Simulation summary

Sc₂ZrWRu₄ in R3̄m, rhombohedral / LDA / cell volume per atom: 15.3 Å^3/atom
NiRh₂Bi₆ in Pnnm, orthorhombic / r2SCAN / formation enthalpy: -0.13 eV per atom
CaPd6Ag in P63/mmc / r2SCAN / B_0: 134 GPa
HgTiTe₂ in P6₃/mmc, hexagonal / r2SCAN / density: 7.04 g cm⁻³ / atomization energy per atom: 3.02 eV per atom / density of states at the Fermi level: 0.31 per eV per atom
Rh3Te8 in R-3 / r2SCAN / cell volume per atom: 25.0 Å^3/atom
(101̄0) YZrRe₂Os₂ surface in P3m1, trigonal / r2SCAN / surface energy γ: 2.48 J/m^2
BaCdTe₂ in I4/mcm, tetragonal / r²SCAN+rVV10 / formation enthalpy: -1.29 eV per atom
massicot (PbO) / DD-r²SCANH with spin-orbit coupling / theoretical band gap E_g: 3.46 eV [experiment: band gap = 2.67 eV (orthorhombic, 300 K, indirect)]
BeMo₂O₄ in Pnma, orthorhombic / r²SCAN+U / B_0: 198 GPa
Sc₆ThHf₇N₁₄ in R3̄, rhombohedral / r2SCAN / cell volume per atom: 11.9 Å^3/atom
RuAl₃Ge₂ in Pbcn, orthorhombic / r2SCAN / cell volume per atom: 16.3 Å^3/atom
AuTaO₄ in Cmmm, orthorhombic / HSE06 / theoretical minimum direct energy gap: 2.98 eV